Q: What does r2SCAN meta-GGA give for an O atom (bonded to 2 In, 1 Ga and 1 Zn; 3.57 Å from the defect) at interstitial H (charge -1; as a hydroxyl; nearest metals Ga at 2.6 Å, Ga at 2.6 Å, Zn at 3.1 Å, Zn at 3.1 Å and Zn at 3.2 Å) in a-InGaZnO<sub>4</sub> model prepared by cooling at 3 K/ps (remark: not checked against measurements; a learned potential made the glass; metals trap two of the electrons, and in HSE06 such forms are almost never as stable as charge +1; includes a lasting rearrangement of the glass; without the cell's charged background, about 0.2 eV higher per unit of positive charge; with the core hole its sign may differ)?
A: The initial-state O 1s core-level shift (CLS) from the mean O binding energy in the defect-free film is -0.40 eV and the initial-state contribution to the O 1s binding energy shift, referenced to the same atom with no defect present is -0.01 eV.